DFT results

[SCAN] Lu2LaYB16 [Pm]: electronic DOS in a window of about ±0.4 eV centered on the Fermi energy = 0.107 states/eV per atom
[PBEsol] Ni4Fe3Pt [I4/mmm]: electronic DOS in a window of about ±0.4 eV centered on the Fermi energy = 0.838 states/eV per atom, spin polarization near the Fermi level = -48.98 %, highest spin moment of any atom = 2.766 μ_B, ΔE_mix vs. P4/mmm NiFe and P4/mmm NiPt = -19.66 meV per atom
[PBE] La2Pd5Au5 [P-3m1], neutral Au vacancy (8-fold site), 36-atom cell: electronic DOS in a window of about ±0.4 eV centered on the Fermi energy = 0.447 states/eV per atom
[PBEsol] IrCo3 [P-6m2], Vac_Co^{0} (next to 12 Co), 36-atom cell: electronic DOS in a window of about ±0.4 eV centered on the Fermi energy = 1.202 states/eV per atom, spin polarization near the Fermi level = -18.89 %, net spin magnetic moment per cell = 44.62 μ_B, highest spin moment of any atom = 1.764 μ_B
[rVV10] Ti3Ta3Al2C4 [P3m1]: electronic DOS in a window of about ±0.4 eV centered on the Fermi energy = 0.317 states/eV per atom
[rVV10] TiPtSe4 [P-3m1]: electronic DOS in a window of about ±0.4 eV centered on the Fermi energy = 0.313 states/eV per atom
[RPBE] Ta3WSi2 [C2], As substituting for Si (next to 2 Si and 8 Ta), 25% As (remark: doubtful: the average over energy may be far from the value at the Fermi level itself, and can even change the other way): electronic DOS in a window of about ±0.4 eV centered on the Fermi energy = 0.637 states/eV per atom
[PBE] Pt5CdAs [P4/mmm], Si_As, 1 in 4 (remark: doubtful): electronic DOS in a window of about ±0.4 eV centered on the Fermi energy = 0.477 states/eV per atom